orthorhombic BiSnAsS (space group #25) was studied in r²SCAN+rVV10, where its S-3p N(E_F) per eV per S atom equals 0.023.
tetragonal Pd5MgP (space group #123) was studied in r2SCAN, where its stiffness coefficient c11 equals 226 GPa, its stiffness coefficient c12 equals 155 GPa, its stiffness coefficient c13 equals 109 GPa, its stiffness coefficient c33 equals 240 GPa, its stiffness coefficient c44 equals 56.0 GPa and its stiffness coefficient c66 equals 107 GPa.